At the r²SCAN level, La2Si3O9 (P63/m, No. 176) shows a number of 5d electrons per lanthanum atom in filled states of 1.0, a barycentre of the filled part of the La 5d band referenced to the valence band edge E_v of -2.56 eV, a number of 4f electrons per lanthanum atom in filled states of 0.2, a barycentre of the filled part of the La 4f band referenced to the valence band edge E_v of -1.55 eV, a number of 3p electrons per silicon atom in filled states of 0.9 and a barycentre of the filled part of the Si 3p band referenced to the valence band edge E_v of -4.07 eV.
At the r²SCAN level, Na2ThGeS4 (P2/m) shows a number of 3p electrons per sulfur atom in filled states of 4.7 and a barycentre of the filled part of the S 3p band referenced to the valence band edge E_v of -2.33 eV.